Simulation summary

A carbon divacancy in 4H-silicon carbide [P6_3mc, #186] (on the hexagonal site of C and the quasi-cubic site of C, net spin 0 μB at charge +2 and 1 μB at charge +1) was studied in DFT (r2SCAN) (remark: this method missed its lab check), where its (2+/1+) defect level above the top of the valence band equals 0.86 eV and its (2+/1+) defect level below the bottom of the conduction band equals 1.75 eV.
Within DFT (LDA), monoclinic (P21/c) Hf0.5Zr0.5O2 with Tb on 12.5% of the cation sites and compensating vacancies on 3.12% of the O sites (stress-free, one quasi-random Hf14Zr14Tb4O62 cell) (remark: not checked against measurements) is found to have a direction-averaged optical permittivity of 5.00.
Hf0.5Zr0.5O2 in the monoclinic P21/c structure, cation sublattice 12.5% occupied by P and 3.12% vacant to compensate the dopant charge (stress-free, one quasi-random Zr14Hf13P4O64 cell) was studied in r2SCAN+rVV10, where its average clamped static dielectric constant equals 19.5, its minimum principal static dielectric constant (clamped, constant strain) equals 16.5, its intermediate principal static dielectric constant at constant strain equals 18.5 and its maximum principal static dielectric constant, strain-clamped equals 23.5.
the gas-phase reaction Sn(vinyl)4 → SnH(vinyl)3 + C2H2 was studied in ωB97M-V//PBE0-D3(BJ) (remark: not checked against measurements), where its ΔrH(298 K) equals 157.8 kJ mol⁻¹, its ΔGr at 298 K and 1 bar equals 118 kJ mol⁻¹, its ΔGr at 500 K and 1 bar equals 88 kJ mol⁻¹ and its ΔGr at 700 K and 1 bar equals 59 kJ mol⁻¹.